Simulation summary

At the HISS level, a V_N–F complex near the Al2O3/Al0.25Ga0.75N(0001) interface (4.0 Å into the Al0.25Ga0.75N from its (0001) gallium-face interface with Al2O3 (interface 1)) (remark: one site in one model; not checked against measurements) shows an energy released on binding a free F atom, with the defect in charge state +2 both before and after of 7.13 eV, an energy released on binding a free F atom, with the defect in charge state +1 both before and after of 4.89 eV, an energy released on binding a free F atom, with the defect in charge state 0 both before and after of 6.07 eV, a binding energy of F in the p-type limit (EF at the Al0.25Ga0.75N VBM, free-atom reference, positive if bound) of 6.09 eV, a BE w.r.t. free F atom (positive = bound, midgap EF in Al0.25Ga0.75N) of 5.88 eV and an E_bind(F) (isolated-atom reference, exothermic positive, EF = E_CBM of Al0.25Ga0.75N) of 5.60 eV.
At the DFT-r2SCAN level, substitutional tin (Sn_In) with additional fluorine near the a-HfO2/a-In2O3 heterointerface (at a depth of 3.0 Å in amorphous In2O3 from interface 1) (remark: one site in one model; not checked against measurements) shows an energy released on binding a free F atom, with the defect in charge state +1 both before and after of 2.60 eV, an energy required to remove the F atom to a free atom, with the Fermi level at midgap of amorphous In2O3 of 3.03 eV and a dissociation energy for release of a free F atom, EF = E_CBM of a-In2O3 of 3.59 eV.